{"formula": "amorphous phase of In-Ga-Zn-O with 1:4:1 cation stoichiometry", "case": "Zn atom (bonded to 4 O at 1.94 to 2.10 Å), defect-free, quenched sample 8", "xc": "LAK on r²SCAN geometries", "remark": "such values missed their lab check; a learned potential made the glass", "zinc-67 quadrupolar coupling C_Q [MHz]": 22.2}